DFT results

The initial uptake of bis(ethylcyclopentadienyl)ruthenium with no inhibitor on amorphous MoO3 with 4.1 OH per nm² (a model of molybdenum's native oxide) versus methylated amorphous SiO2 (a model of SiOCH), with 2.8 Si-CH3 and 1.4 OH per nm² (precursor at 10 Pa) was studied in transition-state theory on r2SCAN+rVV10 (no better than guessing on published processes) (remark: this method missed its lab check on sticking probabilities; first steps on ideal surfaces, not a film's selectivity; one patch of a glass that a learned potential made; the limits are for a further step that takes 1 s or no time; the slab may have a lower form; this approach missed its lab check on selectivity; uptake on SiOCH may be too high), where its lower bound of log10 of the oxidized-Mo-to-SiOCH uptake-rate ratio at 150 °C equals 13.5, its lower bound of log10 of the oxidized-Mo-to-SiOCH uptake-rate ratio at 250 °C equals 13.6, its upper limit of the common logarithm of the ratio of the uptake rate on oxidized molybdenum to that on SiOCH at 150 °C equals 22.8 and its upper limit of the common logarithm of the ratio of the uptake rate on oxidized molybdenum to that on SiOCH at 250 °C equals 18.6.